Simulation summary

r2SCAN gives Al2HfO9Sr3 (P-3m1, trigonal) an elastic constant (C11) of 283 GPa, an elastic constant (C12) of 103 GPa, an elastic constant (C13) of 106 GPa, an elastic constant (C33) of 278 GPa, an elastic constant (C44) of 79.2 GPa and an elastic constant (C14) of -6.2 GPa. r²SCAN+U predicts that GaO6TaV (P4_2nm, tetragonal) has an energy of formation of -2.66 eV/atom. r2SCAN gives Mg5Pb3Rb2 (I4/mmm, tetragonal) a nearest neighbours (Mg–Pb) of 2.95 Å, a nearest neighbours (Mg–Mg) of 3.13 Å and a nearest neighbours (Rb–Pb) of 3.87 Å. r²SCAN+rVV10 predicts that AsGe2Te3Y6 (C2/m, monoclinic) has a band centre from the Fermi level (filled shells, Te 5p) of -3.89 eV. HSE06 gives AgCu2MgO10Se2 (P1, triclinic) a sizes of the largest moments within atomic spheres (Cu) of 0.73 μB. r2SCAN gives IrPd3Y4 (Pmm2, orthorhombic) a mean Bader basin volume (Y) of 15.8 Å³, a mean Bader basin volume (Pd) of 27.6 Å³ and a mean Bader basin volume (Ir) of 30.1 Å³. r2SCAN gives MgRh2Sn (Fm-3m) an interband ε2 (0.5 eV) of 18, an interband ε2 (0.75 eV) of 25, an interband ε2 (1 eV) of 22, an interband ε2 (1.25 eV) of 20, an interband ε2 (1.5 eV) of 17 and an interband ε2 (2 eV) of 16. r²SCAN+rVV10 gives BiS4TbTl2 (P2/m, monoclinic) (remark: 4f levels left out) an energy above hull of 0.0 meV/atom, a density of 7.13 g/cm³ and a formation energy with spin-orbit coupling of -1.050 eV/atom. r2SCAN predicts that CaCu2Si (P6_3/mmc, hexagonal) has a states at the Fermi level of 0.30 per eV per atom. r2SCAN predicts that MgZnAl6 (Amm2) has a resistivity times mean free path along worst axis of 7.17 ×10⁻¹⁶ Ω m². r2SCAN gives HfMnNi6 (P4/mmm, tetragonal) a mean Bader basin volume (Hf) of 11.8 Å³, a mean Bader basin volume (Mn) of 10.3 Å³ and a mean Bader basin volume (Ni) of 12.3 Å³. r2SCAN gives LaRhIn4 (Cmcm) an elastic constant (C44) of 28.9 GPa, an elastic constant (C55) of 52.3 GPa and an elastic constant (C66) of 33.1 GPa. r2SCAN predicts that Ag8Al4Sc (I4/mmm, tetragonal) has an interband ε2 (3 eV) of 15 and an interband ε2 (5 eV) of 4.4. r2SCAN predicts that InMg3Sn4 (P4/mmm, tetragonal) has a resistivity times mean free path along worst axis of 12.6 ×10⁻¹⁶ Ω m². r2SCAN predicts that Ca4Ag2Ga (R-3m) has a states at the Fermi level per eV per atom of its element (Ca 3d) of 0.48, a states at the Fermi level per eV per atom of its element (Ag 4d) of 0.036, a states at the Fermi level per eV per atom of its element (Ga 4s) of 0.028 and a states at the Fermi level per eV per atom of its element (Ga 4p) of 0.94. r2SCAN predicts that LaYZn2Ge2 (P63/mmc) has a unscreened plasma energy of free electrons of 2.28 eV, a least unscreened plasma energy over polarisations of 1.79 eV, a lowest plasmon of 14.06 eV, a sunlight absorbed by an opaque piece of 50 %, a daylight through a 10 nm film of 24 % and a width of hyperbolic range of 0.03 eV. r²SCAN+rVV10 predicts that AuCsI4 (C2/c, monoclinic) has a calculated least direct gap with spin-orbit coupling of 1.08 eV. r2SCAN gives BiLuO3 (R-3, rhombohedral) an electron mass (in the ab plane) of 1.4 m_e and an electron mass (along c) of 0.38 m_e. r2SCAN gives BaMgPdSn2 (I-4m2, tetragonal) a calculated band gap of 0.00 eV. r2SCAN gives DyPt8P2 (C2/m) a states at the Fermi level per eV per atom of its element (Dy 5d) of 0.27, a states at the Fermi level per eV per atom of its element (Pt 5d) of 0.37 and a states at the Fermi level per eV per atom of its element (P 3p) of 0.22. r²SCAN shifted to the HSE06 gap gives BaCuF7In (C2/c, monoclinic) an onset of direct absorption at 1 per μm of 5.81 eV, a calculated onset above band gap of 0.39 eV, an onset of direct absorption at 10 per μm of 7.63 eV, a direct absorption at 589 nm of 0.00 per μm and an efficiency of an ideal solar cell 0.5 μm thick by direct absorption of 0.0 %. r2SCAN predicts that AuPt2Rh (R-3m, rhombohedral) has a colour CIELAB (L*) of 87, a colour CIELAB (a*) of 0.00, a colour CIELAB (b*) of 5 and a colour CIELAB (C*) of 5. r2SCAN gives Ba2In4Pd3Pt (P-4m2, tetragonal) a nearest neighbours (Pd–In) of 2.72 Å, a nearest neighbours (Pt–In) of 2.72 Å and a nearest neighbours (Ba–Pd) of 3.47 Å. r2SCAN gives B2 CdHo (remark: metallic, and in good metals electrons carry most of the heat) a bulk over shear modulus of 2.09, a longitudinal sound speed of 3.41 km/s, a transverse sound speed of 1.84 km/s, a mean sound speed of 2.06 km/s, a Debye temperature of 208 K and a minimum lattice thermal conductivity of 0.46 W/(m K).